First-principles data

gallium zinc oxide (amorphous, 5 Ga per 1 Zn), Ga atom (neighbours O at 1.90, 1.93, 2.00 and 2.08 Å; H at 1.63 Å; nearest metal Ga at 2.85 Å; 1.63 Å from the defect) at interstitial H (charge -1; as H on metal; nearest metals Ga at 1.6 Å, Ga at 1.6 Å, Ga at 2.9 Å, Ga at 3.0 Å and Ga at 3.3 Å) / r²SCAN ΔSCF (remark: not checked against measurements; a learned potential made the glass; usually not the lowest form at this charge; without the cell's charged background, about 0.2 eV higher per unit of positive charge) / core-level Ga 2p binding-energy shift (relative to its element's mean in the defect-free film): -0.02 eV
amorphous In-Zn oxide (In:Zn = 5:1), H atom (of a hydroxyl; nearest O at 1.003 and 1.68 Å; its O has In at 2.12 Å (which has 6 O), In at 2.24 Å (4 O), In at 2.50 Å (6 O)) at interstitial H (charge -1; as a hydroxyl; nearest metals Zn at 2.4 Å, In at 2.6 Å, In at 2.9 Å, In at 3.0 Å and In at 3.0 Å) / r2SCAN (remark: such values missed their lab check, which had only other elements; a learned potential made the glass; the structure isn't a minimum in HSE06; it may ionize in a larger cell; metals trap two of the electrons, and in HSE06 such forms are almost never as stable as charge +1; includes a lasting rearrangement of the glass) / quadrupole coupling C_Q of ²H: 0.186 MHz / field-gradient asymmetry η: 0.05
β-Si3N4(0001) with 6.0 NH2 and 6.0 NH per nm², reaction N-H* + SiMe4 → N-SiMe3* + CH4 (first ligand exchange), 1.50 nm² cell / transition-state theory on r²SCAN+rVV10 (remark: this method missed its lab check on barriers) / log10 of the rate constant of crossing the barrier in s⁻¹ (from the adsorbed state, 100 °C): -18.0 / log10 of the rate constant of crossing the barrier in s⁻¹ (from the adsorbed state, 200 °C): -11.6 / log10 of the rate constant of crossing the barrier in s⁻¹ (from the adsorbed state, 300 °C): -7.4 / log10 of the rate constant of crossing the barrier in s⁻¹ (from the adsorbed state, 400 °C): -4.5
monoclinic zirconia, Ga-on-Zr substitution complexed with a Si-on-Zr substitution, charge 0, spin 1/2, about C1 symmetry, nucleus: Zr with 7 O at 2.06 to 2.22 Å, 2.22 Å from the atom with the most spin / DD-PBE0 on HSE06 geometries (remark: a lower, rearranged state exists) / quadrupole coupling eQVzz/h of ⁹¹Zr: -46.8 MHz / net spin on the atom (in its Voronoi cell): -0.012 electrons
an As dangling bond (backed by one Al, one Ga and one In) with added NH2 near the interface of Al2O3 on As-terminated In0.5Ga0.5As(001), 0.8 Å into the In0.5Ga0.5As from interface 2, the lower As-terminated (001) face of In0.5Ga0.5As against Al2O3 / HISS (remark: one site in one model; the site was built around H, so may be tight; a lower structure may be missing; the passivant also bonds to other atoms; not checked against measurements) / binding energy (positive if bound) relative to a free NH2 radical (Fermi level at the CBM of In0.5Ga0.5As): 2.59 eV
amorphous SiO₂ with a surface OH density of 4.1 nm⁻², Al atom (in C4H10AlO; bonded to O and C, and to 2 O of the surface) of the adsorbed product of the step O-H* + AlMe2(OiPr) → O-AlMe(OiPr)* + CH4, coverage 0.69 per nm² / HSE06 ΔSCF on r²SCAN+rVV10 geometries (remark: its lab check passed, but had no case like this; one small patch, and a learned potential made the glass; the surface is metastable, as it has a lower form; its calibration, in a metal, may not carry over; the product may have lower forms) / core-level Al 2p3/2 binding energy (from the vacuum level of the adsorbate-free surface, calibrated to one measured line): 79.60 eV
hydroxylated monoclinic HfO2(-111), with 2.3 terminal OH and 2.3 bridging OH per nm², band of the Hf-O stretch of OH bonded to Hf (3 modes per cell), 1.3 nm² cell / rev-vdW-DF2 (remark: not checked against measurements) / infrared intensity (per cell, field normal to the surface): 78 km/mol
indium gallium zinc oxide (R3m), Ca-on-In substitution / r2SCAN / Bader charge of the Ca atom (defect charge +1): 1.59 e